{"formula": "BaHfH6", "sg": "P2/c, no. 13", "xc": "r²SCAN", "mean electron effective mass [m_e]": 1.00}
{"formula": "Pm2MnCl8", "sg": "C2/m, no. 12", "xc": "r2SCAN+U+rVV10", "volume [Å³/atom]": 25.2}
{"formula": "W2Mo13", "sg": "P-1, no. 2", "xc": "r²SCAN", "mean Bader charge (W) [e]": -0.16, "mean Bader charge (Mo) [e]": 0.03}
{"formula": "YIr2Si", "sg": "I4_1/amd, no. 141", "xc": "r²SCAN", "volume [Å³/atom]": 17.8}
{"formula": "Zr4V3Mn5", "sg": "Amm2, no. 38", "xc": "r²SCAN", "states at the Fermi level [per eV per atom]": 0.69}
{"formula": "ScZrAg6", "sg": "Pmm2, no. 25", "xc": "r²SCAN", "elastic constant (C44) [GPa]": 40.5, "elastic constant (C55) [GPa]": 29.6, "elastic constant (C66) [GPa]": 28.5}
{"formula": "YNbAl4", "sg": "F-43m", "xc": "r²SCAN", "wavelength (dip in reflectance) [nm]": 460, "reflectance (dip in reflectance) [%]": 54}
{"formula": "ScMg5Pt6", "sg": "Cmmm, no. 65", "xc": "r²SCAN", "reflectance (450 nm) [%]": 58, "reflectance (550 nm) [%]": 61, "reflectance (633 nm) [%]": 65, "reflectance (650 nm) [%]": 66}
{"formula": "C13H15Cl2NO", "sg": "P2_1, no. 4", "xc": "r2SCAN+rVV10", "field gradient Vzz (O) [×10²¹ V/m²]": -14.2, "field gradient's asymmetry (O)": 0.40, "quadrupole coupling size (O) [MHz]": 8.81, "highest NQR line (O) [MHz]": 2.57, "field gradient Vzz (N) [×10²¹ V/m²]": -6.89, "field gradient's asymmetry (N)": 0.27}
{"formula": "MgHfAs2", "sg": "R-3m, no. 166", "xc": "r²SCAN", "formation energy [eV/atom]": -0.93}
{"formula": "ordered RhSBr0.5Cl0.5", "sg": "Cm, no. 8", "xc": "r2SCAN+rVV10", "volume [Å³/atom]": 20.4}
{"formula": "SrFeRuGe2", "sg": "I-4m2, no. 119", "xc": "r²SCAN", "site moments (Fe) [μB]": 2.61, "site moments (Ru) [μB]": 0.03, "site moments (Ge) [μB]": -0.05}
{"formula": "Ti2InAl", "sg": "P4/mmm", "xc": "r²SCAN", "volume [Å³/atom]": 17.5}
{"formula": "Ca4BiO(PO4)3", "sg": "P2_1/m, no. 11", "xc": "r²SCAN", "formation energy [eV/atom]": -2.90}
{"formula": "Hf4Ni3Pd", "sg": "Pmm2, no. 25", "xc": "r²SCAN", "volume [Å³/atom]": 16.7}
{"formula": "SrCdAsI", "sg": "R-3m, no. 166", "xc": "r2SCAN+rVV10 shifted to the HSE06 gap", "refractive index at long wavelengths": 2.61, "electronic permittivity": 6.82, "refractive index at 589 nm": 3.03, "birefringence at long wavelengths": 0.153, "birefringence at 589 nm": 0.351, "onset of direct absorption at 1 per μm [eV]": 1.89}
{"formula": "Sc3Ru", "sg": "Pnma", "xc": "r²SCAN", "reflectance (450 nm) [%]": 51, "reflectance (550 nm) [%]": 51, "reflectance (633 nm) [%]": 50, "reflectance (650 nm) [%]": 50}
{"formula": "CrV3Se6", "sg": "P-1, no. 2", "xc": "r²SCAN", "shear modulus [GPa]": 36.4, "Young's modulus [GPa]": 91.3, "Poisson ratio": 0.25, "density [g/cm³]": 5.51, "hydrostatic bulk modulus [GPa]": 60.7, "universal anisotropy index": 0.23}
{"formula": "Mg6Pt5", "sg": "Cmmm, no. 65", "xc": "r²SCAN", "volume [Å³/atom]": 16.7}
{"formula": "ordered Cs0.5Li0.5AcS2", "sg": "Cmcm, no. 63", "xc": "r2SCAN+rVV10 shifted to the HSE06 gap", "refractive index at long wavelengths": 2.12, "electronic permittivity": 4.51, "refractive index at 589 nm": 2.21, "birefringence at long wavelengths": 0.031, "birefringence at 589 nm": 0.039, "Abbe number": 17}
{"formula": "C28H46Pb", "sg": "P-1", "xc": "r2SCAN+rVV10", "energy above hull [meV/atom]": 84, "cohesive energy [eV/atom]": 4.47, "density [g/cm³]": 1.56, "formation energy with spin-orbit coupling [eV/atom]": -0.111}
{"formula": "Sc3Ti2Zn3", "sg": "Immm", "xc": "r²SCAN", "nearest neighbours (Ti–Zn) [Å]": 2.73, "nearest neighbours (Sc–Zn) [Å]": 2.84}
{"formula": "LaY(AsO4)2", "sg": "I-4, no. 82", "xc": "r²SCAN", "volume [Å³/atom]": 12.5}
{"formula": "Rb2PaUSe4", "sg": "P2/m, no. 10", "xc": "r2SCAN+rVV10", "states at Fermi level with spin-orbit coupling [per eV per atom]": 0.42}
{"formula": "Mo2Rh3Zn", "sg": "P4/mmm, no. 123", "xc": "r²SCAN", "permittivity at 633 nm (ε1)": -2.4, "permittivity at 633 nm (ε2)": 37}
{"formula": "YbIn2", "sg": "P6_3/mmc, no. 194", "xc": "r²SCAN", "plasma frequency [eV]": 2.42, "rms Fermi velocity [×10⁵ m/s]": 4.51, "resistivity times mean free path [×10⁻¹⁶ Ω m²]": 40.2, "lowest plasma frequency [eV]": 1.74, "highest plasma frequency [eV]": 2.70, "resistivity times mean free path along best axis [×10⁻¹⁶ Ω m²]": 33.4}
{"formula": "C28H24CoN4O10", "sg": "P-1, no. 2", "xc": "r2SCAN+rVV10", "electron mass within layers [m_e]": 3.1, "electron density of states mass [m_e]": 6.5, "effective density of conduction states at 300 K [per cm³]": 4.2e+20, "distance to the next conduction band of its spin [eV]": 0.00, "hole density of states mass [m_e]": 14, "effective density of valence states at 300 K [per cm³]": 1.3e+21}
{"formula": "BaCl2·2H2O", "sg": "P2_1/c, no. 14", "xc": "r²SCAN", "field gradient Vzz (Ba) [×10²¹ V/m²]": -5.52, "field gradient's asymmetry (Ba)": 1, "quadrupole coupling size (Ba) [MHz]": 31.5, "highest NQR line (Ba) [MHz]": 18.2}
{"formula": "Fe3Al13", "sg": "R3c, no. 161", "xc": "r²SCAN", "permittivity at 633 nm (ε1)": 9.2, "permittivity at 633 nm (ε2)": 29}
{"formula": "Sr4AsPCl2", "sg": "P2/m", "xc": "r2SCAN+rVV10 shifted to the HSE06 gap", "refractive index at 589 nm (perpendicular to the bc plane)": 2.51, "refractive index at 589 nm (along c)": 2.66, "refractive index at 589 nm (along b)": 2.68}
{"formula": "CH3Br", "sg": "Cmc2_1, no. 36", "xc": "r2SCAN+rVV10", "electron mass (along b) [m_e]": 0.72, "electron mass (along c) [m_e]": 0.86, "electron mass (along a) [m_e]": 1.1}
{"formula": "ZnSnSbP", "sg": "I212121", "xc": "GW (G₀W₀@HSE06)", "theoretical band gap [eV]": 0.65}